DFT results

NbYGe (P4/nmm, tetragonal)
functional: r2SCAN
average Bader charge of Y: 1.51 e
average Bader charge of Nb: 0.41 e
average Bader charge of Ge: -1.92 e

CaPdIn3 (Pnma)
functional: r2SCAN
average Bader charge of Ca: 1.38 e
average Bader charge of Pd: -1.04 e
average Bader charge of In: -0.11 e

NpLi2Na2O4 (C2/m, monoclinic)
functional: r²SCAN+U
average Bader charge of Na: 0.87 e
average Bader charge of Li: 0.88 e
average Bader charge of Np: 2.36 e
average Bader charge of O: -1.46 e

UK2Te2Se (C2/m, monoclinic)
functional: r²SCAN+rVV10
average Bader charge of K: 0.79 e
average Bader charge of U: 1.85 e
average Bader charge of Te: -1.12 e
average Bader charge of Se: -1.19 e

SrH4S3O12 (P-1, triclinic)
functional: r²SCAN+rVV10
average Bader charge of Sr: 1.74 e
average Bader charge of H: 0.68 e
average Bader charge of S: 4.07 e
average Bader charge of O: -1.39 e

Rh3Ca3Si2 (Pnma, orthorhombic)
functional: r2SCAN
average Bader charge of Ca: 1.35 e
average Bader charge of Rh: -1.49 e
average Bader charge of Si: 0.21 e

Zr6CrSb2 (P-62m)
functional: r2SCAN
average Bader charge of Zr: 0.92 e
average Bader charge of Cr: -1.81 e
average Bader charge of Sb: -1.85 e

Y4Ru3Rh (Pmmm)
functional: r2SCAN
average Bader charge of Y: 1.53 e
average Bader charge of Ru: -1.53 e
average Bader charge of Rh: -1.53 e

Al6Au8Pd (R-3, rhombohedral)
functional: r2SCAN
average Bader charge of Pd: -1.23 e
average Bader charge of Au: -1.29 e
average Bader charge of Al: 1.93 e

SrCa7Mn6Ti2O22 (P1)
functional: r²SCAN+U
average Bader charge of Sr: 1.57 e
average Bader charge of Ca: 1.60 e
average Bader charge of Mn: 1.82 e
average Bader charge of Ti: 2.32 e
average Bader charge of O: -1.29 e

CuTl2I2F2 (P-1, triclinic)
functional: r²SCAN+U+rVV10
average Bader charge of Tl: 0.75 e
average Bader charge of Cu: 1.02 e
average Bader charge of I: -0.49 e
average Bader charge of F: -0.77 e

Pd8TeSe2 (C2/m, monoclinic)
functional: r2SCAN
average Bader charge of Pd: -0.02 e
average Bader charge of Te: 0.39 e
average Bader charge of Se: -0.13 e

TlZn4P3 (R-3m, rhombohedral)
functional: r2SCAN
average Bader charge of Zn: 0.66 e
average Bader charge of Tl: 0.52 e
average Bader charge of P: -1.05 e

GaZn5Sc2 (Cmcm, orthorhombic)
functional: r2SCAN
average Bader charge of Sc: 1.55 e
average Bader charge of Zn: -0.43 e
average Bader charge of Ga: -0.94 e

Sr5CrN5 (C2/m)
functional: r2SCAN
average Bader charge of Sr: 1.39 e
average Bader charge of Cr: 1.72 e
average Bader charge of N: -1.65 e

Pb2CO3F2 (Pbcn, orthorhombic)
functional: r2SCAN
average Bader charge of Pb: 1.57 e
average Bader charge of C: 2.33 e
average Bader charge of O: -1.29 e
average Bader charge of F: -0.80 e

Ga2Ir3Mg (P4/mmm, tetragonal)
functional: r2SCAN
average Bader charge of Mg: 1.63 e
average Bader charge of Ir: -1.13 e
average Bader charge of Ga: 0.89 e

Cu2Sb2S5 (C2/m, monoclinic)
functional: r²SCAN+rVV10
average Bader charge of Cu: 0.63 e
average Bader charge of Sb: 1.21 e
average Bader charge of S: -0.73 e

Ba3La2Ge4 (P21/c)
functional: r2SCAN
average Bader charge of Ba: 1.16 e
average Bader charge of La: 1.38 e
average Bader charge of Ge: -1.56 e

VMnNiS4 (Imma, orthorhombic)
functional: r2SCAN
average Bader charge of Ni: 0.67 e
average Bader charge of Mn: 1.31 e
average Bader charge of V: 1.53 e
average Bader charge of S: -0.88 e

LaNi3As2 (C2/m)
functional: r2SCAN
average Bader charge of La: 1.52 e
average Bader charge of Ni: -0.04 e
average Bader charge of As: -0.71 e

Sn2AgBa (Cmcm, orthorhombic)
functional: r2SCAN
average Bader charge of Ba: 1.28 e
average Bader charge of Ag: -0.53 e
average Bader charge of Sn: -0.38 e

W2Ag3Na3O6F6 (R-3, rhombohedral)
functional: r2SCAN
average Bader charge of Na: 0.91 e
average Bader charge of Ag: 0.75 e
average Bader charge of W: 3.10 e
average Bader charge of O: -1.07 e
average Bader charge of F: -0.80 e

Co5Fe2Si (Pbam, orthorhombic)
functional: r2SCAN
average Bader charge of Fe: 0.37 e
average Bader charge of Co: -0.19 e
average Bader charge of Si: 0.20 e